{"formula": "CrB-type YGe", "sg": "Cmcm", "case": "r2SCAN structure, axes c < a < b", "xc": "LAK + Boltzmann transport with a constant mean free path", "remark": "the same calculation in r2SCAN missed its lab check; so anisotropic that a polycrystal's value can lie far from the mean", "Hall carrier density at 295 K from the absolute value of the average Hall coefficient [×10²² cm⁻³]": 2.22, "Hall-effect mobility at 295 K per nm of carrier mean free path [cm²/(V s)]": 1.53}
{"formula": "La-Rh-In compound LaRhIn₂", "sg": "Cmcm, No. 63", "case": "geometry optimized at the r²SCAN level, axis convention a < c < b", "xc": "LAK + Boltzmann transport with a constant mean free path", "remark": "the same calculation in r2SCAN missed its lab check", "Hall carrier density at 295 K from the absolute value of the average Hall coefficient [×10²² cm⁻³]": 4.58, "Hall-effect mobility at 295 K per nm of carrier mean free path [cm²/(V s)]": 0.670}
{"formula": "potassium niobium oxide (KNb₄O₆)", "sg": "P4/mmm, No. 123", "case": "r2SCAN-optimized geometry", "xc": "LAK + Boltzmann transport with a constant mean free path", "remark": "the same calculation in r2SCAN missed its lab check", "Hall carrier density at 295 K from the absolute value of the average Hall coefficient [×10²² cm⁻³]": 3.99, "Hall-effect mobility at 295 K per nm of carrier mean free path [cm²/(V s)]": 0.734}
{"formula": "hexagonal WC", "case": "r2SCAN-optimized geometry", "xc": "PBEsol + Boltzmann transport with a constant mean free path", "remark": "the same calculation in r2SCAN missed its lab check", "Hall carrier density at 295 K from the absolute value of the average Hall coefficient [×10²² cm⁻³]": 0.693, "Hall-effect mobility at 295 K per nm of carrier mean free path [cm²/(V s)]": 3.58}
{"formula": "BaPb3", "sg": "R-3m", "case": "r2SCAN structure", "xc": "r2SCAN + Boltzmann transport with a constant mean free path", "remark": "this method missed its lab check; the bands' parts of the mean Hall coefficient nearly cancel, so unequal scattering could change even its sign; so anisotropic that a polycrystal's value can lie far from the mean", "Hall carrier density at 295 K from the absolute value of the average Hall coefficient [×10²² cm⁻³]": 1.26, "Hall-effect mobility at 295 K per nm of carrier mean free path [cm²/(V s)]": 2.30}
{"formula": "C14 Laves phase ZrRe₂", "case": "r2SCAN-optimized geometry", "xc": "LAK + Boltzmann transport with a constant mean free path", "remark": "the same calculation in r2SCAN missed its lab check", "Hall carrier density at 295 K from the absolute value of the average Hall coefficient [×10²² cm⁻³]": 10.7, "Hall-effect mobility at 295 K per nm of carrier mean free path [cm²/(V s)]": 0.503}
{"formula": "MoNi3", "sg": "Pmmn", "case": "r2SCAN structure, axes a < c < b", "xc": "r2SCAN + Boltzmann transport with a constant mean free path", "remark": "this method missed its lab check; so anisotropic that a polycrystal's value can lie far from the mean", "Hall carrier density at 295 K from the absolute value of the average Hall coefficient [×10²² cm⁻³]": 9.06, "Hall-effect mobility at 295 K per nm of carrier mean free path [cm²/(V s)]": 0.667}
{"formula": "molybdenum nickel phosphide (MoNiP)", "sg": "P6̄2m, No. 189", "case": "r2SCAN-optimized geometry", "xc": "PBEsol + Boltzmann transport with a constant mean free path", "remark": "the same calculation in r2SCAN missed its lab check", "Hall carrier density at 295 K from the absolute value of the average Hall coefficient [×10²² cm⁻³]": 1.19, "Hall-effect mobility at 295 K per nm of carrier mean free path [cm²/(V s)]": 3.23}